Zr₄CN₃ (Pm-3m, no. 221) by PBEsol -> bulk modulus B0 262 GPa